{"formula": "atomic O on Me-amd/Ru(0001) (1.9 Me-amd per nm²)", "case": "1.59 nm² cell, Me-amd: N,N'-dimethylacetamidinate", "xc": "optB88-vdW//rev-vdW-DF2", "remark": "the same calculation in rev-vdW-DF2 missed its lab check on clean surfaces; the clean surface's cell may differ in width", "change in adsorption energy relative to the clean surface (positive = weaker binding) [eV]": -0.01}